When a C atom (in a molecule with no bond to the surface; bonded to 3 H and C; one of 2 alike) of intact adsorbed Ru(EtCp)2 on hydroxylated m-HfO2(-111) slab with 2.3 singly coordinated and 2.3 bridge-bonded OH groups per nm² of surface (coverage = 0.76/nm2) is calculated with r2SCAN+rVV10, the length of the C–H bond is 1.09 angstrom, the internuclear distance of the carbon-carbon bond is 1.53 angstrom and the z coordinate relative to the highest non-hydrogen atom of the slab without adsorbate is 2.0 angstrom.